Calculated properties

We ran PET-MAD-S 1.6 (machine-learned potential) on InAuAgBa$_2$ (Pmmn, #59) and found that its cell volume per atom is 31.2 Å³/atom.
We ran r²SCAN on Nb8Co4SnSb3 (Cm) (-2.4% biaxial strain in the (100) plane) and found that its cell volume per atom is 17.3 Å³/atom.
When Cd$_3$Au$_4$Nb$_2$ (P$\bar{3}$m1, #164) (at the lattice parameters of Zr$_2$Au$_4$Cd$_3$) is calculated with HSEsol, the D(E) averaged from about 0.2 eV below to about 0.2 eV above E$_F$ is 0.426 states/eV per atom.
When BaV2SnO6 (P4/mmm) is calculated with r²SCAN, the cell length a is 3.898 Å, the c is 7.790 Å, the density ρ is 6.369 g cm⁻³ and the average distance from each atom to its closest neighbor is 2.097 Å.
We ran rMS-RPBEl on CoYGe$_2$ (Cmcm, #63) and found that its D(E) averaged from about 0.2 eV below to about 0.2 eV above E$_F$ is 0.456 states/eV per atom.
When N-Nb$_2$O$_5$ (C2/m, #12) ((001)-plane biaxial strain: -2.4%) is calculated with PET-MAD-S 1.6 (machine-learned potential), the strain energy is 18.03 meV atom⁻¹ and the mean in-plane stress (negative in compression) is -8.592 GPa.
We ran HSE on Ga$_2$Cu$_3$Ag$_3$ (Pmmm, #47) and found that its computed electronic band gap is 0.00 eV.
When Sc$_6$SeTe$_8$ (P3m1, #156) is calculated with r2SCAN+rVV10, the electron effective mass is 0.53 mₑ.
When BaPb2Te3 (P-3m1) is calculated with HSE, the cell volume per atom is 37.5 Å³/atom.
We ran GGA-PBEsol on SnInTi (Cmcm, #63) and found that its cell volume per atom is 20.2 Å³/atom.
When Pt$_2$VHfSe$_8$ (P2/m, #10) (NM calculation) is calculated with r2SCAN+D3(BJ)-ATM, the D(E) averaged from about 0.4 eV below to about 0.4 eV above E$_F$ is 0.400 states/eV per atom and the relative energy vs. FM start is 403.0 meV per V atom.
We ran MACE-MPA-0 (machine-learned potential) on Zr$_5$C$_4$ (R$\bar{3}$m, #166) and found that its cell volume per atom is 14.6 Å³/atom.